Computed values

formula	space group	method	remark	electron effective mass [m0]
Ti2GeO6	P-31m	PBEsol	-	0.77
Sc3BiSe4Cl4	Cm	HSE06+D3(BJ)	-	0.73
AuAlSeS	Pma2	rVV10	-	0.42
ZnGaAlS3O	P1	HISS	-	0.30
LaAlOTe2	Pca2_1	HSE06	-	0.62
Cs2TlInO4	P2/m	WC	-	0.28
GaAl2As3	P31m	r2SCAN	-	0.13
aluminum orthovanadate (AlVO4)	Fd-3m	PBEsol	-	2.73
NaLiZnSe2	P3m1	WC	-	0.13
Ac4N2SeO2	C2/m	PBEsol	-	0.41
ordered AlP0.4As0.6	Cm	WC	doubtful	0.31
Cd2Be3STe4	R3m	PBEsol	-	0.19
half-Heusler ZrNiGe	F-43m	LDA (VWN)	-	0.67
FrKAg2Te2	P-3m1	r2SCAN+SOC	-	0.10
ordered Mg0.25Cd0.25Zn0.5Te0.5S0.5	Cm	r2SCAN	-	0.16
NaGaSSe	I2_12_12_1	PBEsol	-	0.23
ordered BaTe0.2Se0.8	Immm	PBEsol	doubtful	0.40
InB3N4	Cm	PBEsol	-	0.38
CdScAsS	R3m	PBEsol	-	0.23
Y2LuAlS6	R3	HSE06	-	0.98
TiMn2O6	P-31m	HSE06	not the ground state	0.81
ordered ZnSe0.5S0.25Te0.25	Pm	r2SCAN+D4	-	0.15
Ca2PbSnO6	P2_1/c	r2SCAN	-	0.47
ordered Mg0.2Cd0.8Se0.4Te0.6	I-4m2	r2SCAN	-	0.11